DFT results

compound  system  theory  remark  average Bader charge of Ta [e]  average Bader charge of Hf [e]  average Bader charge of O [e]  average Bader charge of N [e]
tetragonal P42/nmc HfO₂ with Ta substituting 3.12% of the cation sites and N substituting 1.56% of the anion sites  0 GPa, Hf₃₁TaO₆₃N quasirandom supercell, single configuration  r²SCAN+rVV10  the tetragonal cell is distorted, and is tetragonal only on average  2.92  2.73  -1.36  -1.68